inverse Heusler Mn2CoSi by r²SCAN => D(E) averaged from about 0.2 eV below to about 0.2 eV above EF 0.983 states/eV per atom, mean carrier speed at the Fermi energy 2.900 10⁵ m/s, spin polarization near the Fermi level -63.02 %, maximum site-projected spin moment 3.234 μ_B
Na2Hg2CaBi2 (space group R-3m, No. 166) by HISS => D(E) averaged from about 0.2 eV below to about 0.2 eV above EF 0.283 states/eV per atom
In6Al2O (space group Fm-3m, No. 225), using the Sc6Al2O cell parameters by HSE (remark: doubtful) => D(E) averaged from about 0.2 eV below to about 0.2 eV above EF 0.330 states/eV per atom
D019 Co3Pt, parallel spins by GGA-PBEsol => D(E) averaged from about 0.2 eV below to about 0.2 eV above EF 0.708 states/eV per atom, spin polarization near the Fermi level -51.36 %, maximum site-projected spin moment 1.743 μ_B
TaPt2Se3Te3 (space group Cm, No. 8), at p = 2 GPa by HSE06+D3(BJ) => D(E) averaged from about 0.2 eV below to about 0.2 eV above EF 0.396 states/eV per atom
VNbWRu3 (space group P4mm, No. 99) by r²SCAN => D(E) averaged from about 0.2 eV below to about 0.2 eV above EF 0.862 states/eV per atom
PbSi3CGe3 (space group P3m1, No. 156) by GFN1-xTB (tight binding) => D(E) averaged from about 0.2 eV below to about 0.2 eV above EF 0.113 states/eV per atom, Hill shear modulus 36.83 GPa, Young's modulus E in the Hill approximation 96.16 GPa, stiffness matrix element C11 140.2 GPa, stiffness matrix element C12 58.98 GPa, stiffness matrix element C13 46.56 GPa
TaCu (space group P4/mmm, No. 123) by r²SCAN => D(E) averaged from about 0.2 eV below to about 0.2 eV above EF 0.825 states/eV per atom, mean carrier speed at the Fermi energy 4.982 10⁵ m/s
Ir3RuCu2 (space group P4mm, No. 99), using the Ir3NiCu2 cell parameters by r²SCAN => D(E) averaged from about 0.2 eV below to about 0.2 eV above EF 0.750 states/eV per atom
LiYbGa (space group P-6m2, No. 187) by r2SCAN-L => D(E) averaged from about 0.2 eV below to about 0.2 eV above EF 0.650 states/eV per atom
Ni6Ga2In (space group C2/m), on the lattice of Ni6Ga2Al by r²SCAN => D(E) averaged from about 0.2 eV below to about 0.2 eV above EF 0.723 states/eV per atom
tetragonal YC2 (space group I4/mmm, No. 139), [100]–[001] shear strain: +5.4% by r²SCAN => D(E) averaged from about 0.2 eV below to about 0.2 eV above EF 0.248 states/eV per atom, mean carrier speed at the Fermi energy 9.401 10⁵ m/s, strain energy per atom 1.576 meV/atom, shear component of the stress tensor 0.657 GPa
SrMoS3 (space group Pm-3m, No. 221), at p = 3 GPa by HSE => D(E) averaged from about 0.2 eV below to about 0.2 eV above EF 0.414 states/eV per atom
Ti5Cd3 (space group Cmmm, No. 65) by LDA => D(E) averaged from about 0.2 eV below to about 0.2 eV above EF 1.236 states/eV per atom
WMo3VC5 (space group Amm2), +1% uniaxial strain along [001] by GGA-PBEsol => D(E) averaged from about 0.2 eV below to about 0.2 eV above EF 0.383 states/eV per atom, strain energy per atom 1.309 meV/atom, uniaxial stress σ (positive in tension) 5.045 GPa
Hf2Ti2IrCu (space group P4/mmm), -2.4% biaxial strain in the (001) plane by GGA-PBEsol => D(E) averaged from about 0.2 eV below to about 0.2 eV above EF 0.501 states/eV per atom, strain energy per atom 13.52 meV/atom, average in-plane normal stress (+ tensile, − compressive) -5.176 GPa
CoCuAs (space group F-43m, No. 216) by optPBE-vdW => D(E) averaged from about 0.2 eV below to about 0.2 eV above EF 0.953 states/eV per atom, mean carrier speed at the Fermi energy 3.996 10⁵ m/s, Hill shear modulus 25.55 GPa, Young's modulus E in the Hill approximation 71.85 GPa, stiffness matrix element C11 145.6 GPa, stiffness matrix element C12 118.1 GPa
MnNi5 (space group P-62m, No. 189) by GGA-PBEsol => D(E) averaged from about 0.2 eV below to about 0.2 eV above EF 1.427 states/eV per atom, spin polarization near the Fermi level -27.90 %, maximum site-projected spin moment 2.951 μ_B
Nb2C (space group P-3m1, No. 164), +2.25% biaxial strain parallel to (10-10), zero out-of-plane strain by GGA-PBEsol => D(E) averaged from about 0.2 eV below to about 0.2 eV above EF 0.486 states/eV per atom, mean carrier speed at the Fermi energy 2.813 10⁵ m/s, strain energy per atom 22.73 meV/atom, average in-plane normal stress (+ tensile, − compressive) 11.11 GPa
Y2Ni4AlSi3 (space group P-4m2, No. 115), +1.6% isotropic strain within the (001) plane by LDA (remark: doubtful) => D(E) averaged from about 0.2 eV below to about 0.2 eV above EF 0.527 states/eV per atom
Nb3CrN3 (space group Immm, No. 71) by WC => D(E) averaged from about 0.2 eV below to about 0.2 eV above EF 0.508 states/eV per atom, spin polarization near the Fermi level 19.25 %, maximum site-projected spin moment 1.394 μ_B
Pt5CuP (space group P4/mmm, No. 123), uniaxial [100] strain of +1.2% by WC => D(E) averaged from about 0.2 eV below to about 0.2 eV above EF 0.795 states/eV per atom
Mg4Sn3 (space group Immm, No. 71), [100]–[010] shear strain: +5.4% by optB88-vdW => D(E) averaged from about 0.2 eV below to about 0.2 eV above EF 0.411 states/eV per atom, strain energy per atom 2.367 meV/atom, shear component of the stress tensor 0.592 GPa
BaAu2Bi2 (space group P2_1/m, No. 11) by GGA-PBEsol => D(E) averaged from about 0.2 eV below to about 0.2 eV above EF 0.315 states/eV per atom